Simulation summary

HSE06 ΔSCF on r2SCAN+rVV10 geometries gives a surface Zn atom (bonded to 3 O, and to N of the adsorbate; 1.1 Å below the adsorbate-free surface's top heavy atom) beside the adsorbed product of the step O-Sn(iPr)(NMe2)2* + H2O → O-Sn(iPr)(NMe2)(OH)* + HNMe2 (earlier: Sn(iPr)(NMe2)3 binds at O-H and loses NMe2 as HNMe2) on hydroxylated wurtzite ZnO(0001), with 5.6 bridging OH per nm² (coverage 0.92 per nm²) (remark: its lab check passed, but had no case like this; the slab has an unscreened polarization field; the slab's own field lowers the top's lines by roughly 0.2 eV against the substrate's; the product may have lower forms) a core-level Zn 2p3/2 binding-energy shift (relative to the substrate's own line) of 0.31 eV.